DFT results

* GePd2 (space group P6_3/mmc, #194), fixed Ni2Ge cell: DFT-LDA DOS within ~0.2 eV of EF 0.362 states/eV per atom
* CuPt-ordered AsIn2P (space group R3m, #160): SCAN volume per atom 26.7 Å³ per atom